[rev-vdW-DF2] BaO (space group P6₃/mmc, No. 194): lowest optical phonon at the zone centre (negative if imaginary) = 82.44 cm⁻¹
[GGA-PBEsol] Hf₂GaC (space group R3̄m, No. 166), [112̄0] axis strained uniaxially by +0.75% (remark: without LO-TO splitting): highest zone-center phonon = 607 cm-1
[HSE06] LaNiB₂ (space group Amm2, No. 38): calculated band gap = 0.00 eV
[LDA] Rb₂CaI₃Cl (space group Immm, No. 71) (remark: without LO-TO splitting): highest zone-center phonon = 325 cm-1
[LDA (VWN)] CaZnGa2 (space group Cmcm): density of states within about 0.2 eV of the Fermi level = 0.370 states/eV per atom
[PET-OMat-S (machine-learned potential)] Ba2Ag (space group Amm2): volume = 48.7 Å³/atom
[HSE06] RbLiCd₃O₄ (space group Cm, No. 8), [010] axis strained uniaxially by +1%: calculated smallest direct gap = 2.081 eV, energy relative to the unstrained cell = 0.363 meV/atom, uniaxial stress, positive in tension = 0.731 GPa
[TASK] Li₂GeSe₃ (space group Imm2, No. 44): electron effective mass = 0.40 m_e